Computed values

AlGaSe3 (Cc); HISS; B_0 29 GPa
ordered Sn0.5Ge0.25Si0.25 (#25); PET-OMat-S (machine-learned potential); B_0 48 GPa
RbK2Cu3As2 (#166); PBEsol; B_0 27 GPa
ordered Mg0.75Cd0.25Se (#8); PET-OMAD-S (machine-learned potential); B_0 46 GPa
Ca2SeF2 (#139); PBEsol; B_0 65 GPa
Ag3Sn4 (R-3m); r2SCAN; B_0 65 GPa
ordered TaTiGe0.5Si0.5 (#99); PBEsol; B_0 184 GPa
Zr4IrCu (Cmmm); PBEsol; B_0 143 GPa
CaMgBi (#139); PET-OMAD-S (machine-learned potential); B_0 38 GPa
Li2LuAlO4 (#121); PBEsol; B_0 104 GPa
Mg4CdS5 (I-4m2); PBEsol; B_0 58 GPa
Ca2LiO2Br (#166); SevenNet-0 (machine-learned potential); B_0 60 GPa